Calculated properties

Compound & Space group & Case & Method & Remark & Result & experimental value \\
\hline
Ir1 Ti5 & Cmmm, orthorhombic & - & SevenNet-l3i5 (machine-learned potential) & - & lowest optical phonon at the zone centre (negative if imaginary) 54.00 cm⁻¹ & - \\
Al1 In1 O6 Sn1 Sr1 & R3, rhombohedral & -2% biaxial strain in the (11-20) plane & r2SCAN & - & static dielectric constant 8.9 & - \\
Ti2 W5 & R-3m, rhombohedral & - & r2SCAN & - & resistivity at 300 K 12.9 μΩ cm & - \\
Hg2 Mg4 S5 Te1 & P1, triclinic & - & HSE06 & - & mean distance from S to its 4 nearest neighbours 2.505 Å & - \\
Ag1 Sn2 Sr1 Zn1 & I-4m2, tetragonal & - & WC & - & density of states within about 0.2 eV of the Fermi level 0.222 states/eV per atom & - \\
Ag1 I4 Rb2 Tl1 & P2/m, monoclinic & - & SevenNet-0+D3(BJ) (machine-learned potential) & - & lowest optical phonon at the zone centre (negative if imaginary) -28.45 cm⁻¹ & - \\
rhombohedral BaTiO3 & R3m & at 5 GPa & vdW-DF2 & - & theoretical band gap 2.26 eV & BaTiO3 (P4mm): band gap = 3.3 eV (n-type) \\
Ga2 La1 Pd1 Si1 & Imm2, orthorhombic & - & vdW-DF3-opt2 & - & density of states within about 0.2 eV of the Fermi level 0.263 states/eV per atom & - \\
BaRhSnGe2 & I4mm & - & HSE06 & - & density of states within about 0.2 eV of the Fermi level 0.298 states/eV per atom & - \\
B3 N1 P2 & Imm2, orthorhombic & - & GLLB-SC & - & theoretical band gap 1.12 eV & - \\
CaPtSe6 & P-1 & on the lattice of BaPtSe6 & PBEsol & without LO-TO splitting & highest zone-center phonon 238 cm-1 & - \\
Cd3 Mg1 S3 Se1 & Cm, monoclinic & - & PBEsol & doubtful & static dielectric constant 9.0 & - \\